Simulation summary

InGaZnO₄ (amorphous), O atom (bonded to 1 In, 1 Ga and 1 Zn; 3.32 Å from the defect) at interstitial H (charge -1; as a hydroxyl; nearest metals Zn at 2.4 Å, Ga at 2.5 Å, Ga at 2.5 Å, In at 2.7 Å and Zn at 3.2 Å) by r²SCAN (remark: not checked against measurements; a learned potential made the glass; metals trap two of the electrons, and in HSE06 such forms are almost never as stable as charge +1; includes a lasting rearrangement of the glass; without the cell's charged background, about 0.2 eV higher per unit of positive charge; with the core hole its sign may differ) → initial-state O 1s core-level shift (CLS) from the mean O binding energy in the defect-free film -0.57 eV, defect-induced initial-state shift in the O 1s binding energy of the same atom -0.07 eV